DFT results

compound  symmetry  system  theory  result
SnSSe  R3m, No. 160  keeping the WSSe lattice  DFT (PBE)  N(E) within ~0.2 eV of E_F 0.575 states/eV per atom; avg. Fermi velocity v_F 7.370 10⁵ m/s
Ta2Nb2CN3  P3m1, No. 156  +0.5% equibiaxial strain in (0001)  DFT (PBE)  cell volume per atom 10.9 Å^3/atom
IrNiSi4  R-3m, No. 166  -  r2SCAN+rVV10  N(E) within ~0.2 eV of E_F 0.181 states/eV per atom
ordered CdS0.6Se0.4  I-4m2, No. 119  -  DFT-LDA  bulk modulus B_0 61 GPa